## DyAl2Si2 (dysprosium aluminum silicide) (space group P-3m1), H_i defect
r²SCAN results
remark: 4f moments left out
interstitial hydrogen binding energy: -0.43 eV
lattice volume expansion due to a single hydrogen interstitial: 2.6 Å³
change in total magnetic moment of the cell on adding one H atom: 0.00 μ_B

## CH3|Ge2Si1|H at +1.5% strain with 8×10¹² holes per cm²
r²SCAN results
bandgap Stark shift: 23 meV
CET: 1.72 nm

## intermetallic Ni2Ga (space group C2/m)
r²SCAN results
volumetric mass density: 9.12 g cm⁻³
E_compound − E_competing phases: 7 meV atom⁻¹
cohesive energy per atom: 4.37 eV/atom
Fermi-level density of states: 0.45 per eV per atom

## α-SrCN2, (111) facet
r2SCAN+rVV10 results
surface energy σ: 0.7 J/m2

## Sr2OI2 (space group Ibam)
HSE06 results
calculated VBM–CBM gap: 4.4 eV

## SnSe:Na ([Na] = 10^18.8 cm⁻³, growth temperature 400 °C, anion share 1)
VASP (PBEsol with hybrid band edges) results
base-10 logarithm of the hole concentration per cm³: 18.88
acceptor ionisation energy: 0.00163 eV
log10 of the compensating charge concentration in cm⁻³: 12.87
thermodynamic supersaturation: -0.269 eV

## LaYAl2O6 (lanthanum yttrium aluminum oxide) (space group R32)
r²SCAN results
optical permittivity ε_opt: 4.16
lowest zone-center optical phonon frequency: -83 1/cm
maximum zone-center phonon frequency with LO-TO splitting: 772 1/cm

## Au2ZrBr6 (gold zirconium bromide) (space group C2/m)
r2SCAN+rVV10 results
ΔHf: -0.9 eV/atom

## KMnO4 (potassium manganese oxide) (space group I-42m), neutral V_O defect
r²SCAN results
vacancy-induced change in total magnetic moment: 0.00 μ_B

## CaYCuI6 (calcium yttrium copper iodide) (space group C2)
r2SCAN+rVV10 results
net magnetic moment μ: 0.0 μB per atom

## HfO2: monoclinic HfO2 with 2 F and 1 N added, and 2 O removed, in charge state −1, structure 3e4e06
Our DFT code (PBEsol) results
ΔE vs. initial structure: -1.05 eV

## rock salt BaTe
r2SCAN+rVV10 results
calculated VBM–CBM gap: 1.9 eV